First-principles data

When potassium diffusing interstitially in sinoite (disilicon dinitride oxide) (path: the lowest for long-range travel along one line, charge +1) is calculated with DFT (PBEsol) (remark: not checked against measurements), the migration energy barrier is 0.82 eV, the migration volume (positive if pressure raises the barrier) is 1.4 Å3, the biaxial strain sensitivity of the activation energy for migration, (001) plane, tension positive is -28 meV/% and the dE_m/dε (uniaxial stress ∥ [100], tensile ε > 0) is 17 meV/%.

When diffusion of the interstitial Cu along the Σ13 (31-40) twin boundary in WC-type TaN is calculated with DFT (PBEsol) (remark: not checked against measurements), the migration barrier along [0001] is 2.34 eV and the migration barrier along [5$\bar{7}$20] is 8.04 eV.

When tungsten diffusion via vacancies in molybdenum monophosphide (MoP) (space group #187) (substitutional on the Mo site, paired with V_Mo) is calculated with DFT (r2SCAN) (remark: not checked against measurements; a structure wasn't relaxed in its final electronic state; activation energies built on it missed their lab check), the migration energy in the (001) plane is 4.45 eV, the E$_{m}$ (3D), upper bound is 5.58 eV and the maximum saddle-point energy of the dopant-moving jumps, with the lowest dopant–vacancy pair as zero is 4.45 eV.

We ran PBEsol on r2SCAN geometries on lanthanum diffusion via vacancies in tungsten monocarbide (WC) (space group #187) (substitutional on the W site, paired with V_W) (remark: not checked against measurements; activation energies built on it missed their lab check) and found that its migration energy in the (001) plane is 5.30 eV, its E$_{m}$ (3D), upper bound is 5.30 eV and its maximum saddle-point energy of the dopant-moving jumps, with the lowest dopant–vacancy pair as zero is 1.42 eV.